Crystal, Case, Functional, Remark, "Potential energy U, with U = 0 for the slab at rest and the projectile infinitely far away [eV]"
"initially bare Si(100), with buckled dimers (p(2×2)), after adding 13.5 F per nm²", "one impact of a neutral 25 eV Ar atom, incident along the normal, on a line that passes 1.99 Å from F 0.9 Å above the top and 1.23 Å from F 0.2 Å below the top, slab at 0 K, at the moment of the greatest force on the projectile", PBEsol on r2SCAN geometries, "not checked against measurements; one trajectory, not a mean", 5.48
bare W(100), "one impact of a neutral 8 eV He atom, incident along the normal, on a line that passes 1.63 Å from W at the top and 1.06 Å from W 1.5 Å below the top, slab at 0 K, at the moment of the greatest force on the projectile", PBEsol on r2SCAN geometries, "not checked against measurements; one trajectory, not a mean", 6.41
graphite cut parallel to the (0001) plane, "one impact of a neutral 42 eV Ar atom, incident along the normal, on a line that passes 0.08 Å from C at the top and 1.36 Å from C at the top, slab at 0 K, at the moment of the greatest force on the projectile", RPBE on r2SCAN geometries, "not checked against measurements; one trajectory, not a mean", 20.57
amorphous SiO2 with 1.4 free OH groups per nm², "one impact of a neutral 15 eV Ar atom, incident along the normal, aimed at a point 0.1 Å from the highest Si atom, on a line that passes 1.28 Å from O at the top and 1.96 Å from H 0.1 Å above the top, slab at 0 K, at the moment of the greatest force on the projectile", r2SCAN+rVV10 on r2SCAN geometries, "not checked against measurements; one trajectory, not a mean; a learned potential made the glass", 7.33
monolayer of MoS2, "one impact of a neutral 25 eV Ar atom, incident along the normal, aimed at a point 0.1 Å from the middle of the widest gap between the top atoms, on a line that passes 1.73 Å from S at the top and 1.87 Å from S at the top, slab at 0 K, at the moment of the greatest force on the projectile", r2SCAN+rVV10 on r2SCAN geometries, "not checked against measurements; one trajectory, not a mean", 10.90
clean Pt(111) surface, "one impact of a neutral 6.8 eV Xe atom, incidence angle 45° from the surface normal, impact parameters 1.37 and 0.74 Å to two top-layer Pt atoms, slab at 0 K, at peak force on the projectile", r2SCAN+rVV10 on r2SCAN geometries, "not checked against measurements; one trajectory, not a mean", 2.32
clean Cu(111) surface, "one impact of a neutral 35 eV Ar atom, snapshot at peak force on a projectile launched straight down at a 0 K slab, toward a spot 0.1 Å from the highest Cu atom, on a line 0.10 Å from a top Cu and 1.36 Å from another Cu 2.1 Å below the top", r2SCAN+rVV10 on r2SCAN geometries, "not checked against measurements; one trajectory, not a mean", 22.54
"bare Si0.5Ge0.5(100), with buckled dimers (p(2×2))", "one impact of a neutral 50 eV Ar atom, incident at 75° from the normal, on a line that passes 1.98 Å from Ge at the top and 1.95 Å from Si 0.9 Å below the top, slab at 0 K, at the moment of the greatest force on the projectile", PBEsol on r2SCAN geometries, "not checked against measurements; one trajectory, not a mean", 3.65
"chlorinated monoclinic HfO2(-111), with 2.3 terminal Cl and 6.9 bridging Cl per nm²", "one impact of a neutral 25 eV Ar atom, incident along the normal, on a line that passes 0.48 Å from Cl 1.1 Å above the top and 1.72 Å from Hf 0.6 Å below the top, slab at 0 K, at the moment of the greatest force on the projectile", r²SCAN, "not checked against measurements; one trajectory, not a mean", 11.61
clean Mo(110) surface, "one impact of a neutral 5 eV H atom, incident along the normal, on a line that passes 0.87 Å from Mo at the top and 0.84 Å from Mo 2.1 Å below the top, slab at 0 K, at the moment of the greatest force on the projectile", r²SCAN, "not checked against measurements; one trajectory, not a mean; leaves out the loss to the electrons, which may be larger", 1.12
clean Ru(0001) surface, "one impact of a neutral 35 eV Ar atom, incident along the normal, aimed at a point 0.1 Å from the middle of the widest gap between the top atoms, on a line that passes 1.46 Å from Ru at the top and 1.58 Å from Ru at the top, slab at 0 K, at the moment of the greatest force on the projectile", PBEsol on r2SCAN geometries, "not checked against measurements; one trajectory, not a mean", 17.35